Calculated properties

Formula  Case  Functional  Remark  e²qQ/h of ¹³⁷Ba [MHz]  Voronoi spin population of the atom [electrons]
m-hafnium oxide  Ba_{Hf}, charge -1, spin 1/2, about C1 symmetry, nucleus: Ba with 8 O at 2.38 to 3.27 Å, part of the defect, 4.43 Å from the atom with the most spin  r2SCAN on HSE06 geometries  this charge is never the stable one  -120  0.024